{"formula": "ordered Rb0.5K0.5AgSe", "sg": "P4mm", "xc": "TM", "volume [Å³/atom]": 26}
{"formula": "ordered MgSn0.5Ge0.5N2", "sg": "I-4", "xc": "GGA-PBEsol", "bulk modulus [GPa]": 141}
{"formula": "Ga2Al4N5P", "sg": "P3m1", "case": "(11-20) in-plane biaxial strain of +2.25%, no out-of-plane cell relaxation", "xc": "PET-OMat-S (machine-learned potential)", "remark": "without LO-TO splitting", "highest zone-center phonon frequency [cm-1]": 752}
{"formula": "BeZn2Te3", "sg": "P3m1", "xc": "HSEsol", "remark": "without LO-TO splitting", "highest zone-center phonon frequency [cm-1]": 480}
{"formula": "BiSBr", "sg": "P21/m", "xc": "HSE06+D3", "density [g/cm³]": 5.559, "mean distance to the nearest neighbour [Å]": 2.774, "lattice constant a [Å]": 6.969, "lattice constant b [Å]": 4.082, "lattice constant c [Å]": 7.269, "β of the conventional cell [°]": 112.0, "experiment": "BiSBr (Pnma): density = 6.83 g/cm³ (298 K, X-ray)"}
{"formula": "Sn3NbGa2N2", "sg": "P3m1", "xc": "GGA-PBEsol", "density of states within about 0.2 eV of the Fermi level [states/eV per atom]": 0.401}
{"formula": "NaRbK2OI2", "sg": "I4mm", "xc": "HSE06 hybrid DFT", "computed band gap [eV]": 2.5}
{"formula": "CaCd2Zn2Te5", "sg": "Imm2", "xc": "DFT-LDA", "mean electron effective mass [m_e]": 0.10}
{"formula": "Mg2IrCu3", "sg": "R-3m", "xc": "GGA-PBEsol", "bulk modulus [GPa]": 132}
{"formula": "Cs2RbTlCl4", "sg": "I4/mmm", "case": "uniaxial [001] strain of +1%", "xc": "PBEsol+D3(BJ)", "lowest optical phonon at the zone centre (negative if imaginary) [cm⁻¹]": -25.06}
{"formula": "AlIn3N2PAs", "sg": "P1", "xc": "DFT-LDA", "volume [Å³/atom]": 18}
{"formula": "ErAlO3", "sg": "R-3c", "xc": "TASK", "net magnetic moment [μB/atom]": 0.6}
{"formula": "Sc3CoAl3Ge2", "sg": "P-62m", "xc": "optB88-vdW", "density of states within about 0.2 eV of the Fermi level [states/eV per atom]": 0.346}
{"formula": "NbTa2W3", "sg": "P2/m", "xc": "MACE-MPA-0 (machine-learned potential)", "remark": "without LO-TO splitting", "highest zone-center phonon frequency [cm-1]": 213}
{"formula": "PtIr2", "sg": "P-3m1", "xc": "HSE12", "density of states within about 0.2 eV of the Fermi level [states/eV per atom]": 0.701, "mean Fermi velocity [10⁵ m/s]": 7.597}
{"formula": "WGe2", "sg": "I4/mmm", "case": "uniaxial [110] strain of +0.5%", "xc": "HSE06 hybrid DFT", "remark": "without LO-TO splitting", "highest zone-center phonon frequency [cm-1]": 283}